First-principles data

low-density amorphous SiO$_2$, one Cl2 molecule, at the transition state in the bottleneck of one simulation cell, within a ring of 9 Si and 9 O, centered 2.3 Å from the nearest atom of the unperturbed glass, shortest contact Cl···O 2.68 Å by r2SCAN+rVV10 (remark: the glass is a bond-switching model) -> molecular Bader charge 0.01 e, intramolecular bond distance 1.976 Å, largest shift in position of a host atom 0.98 Å, glass strain energy 0.71 eV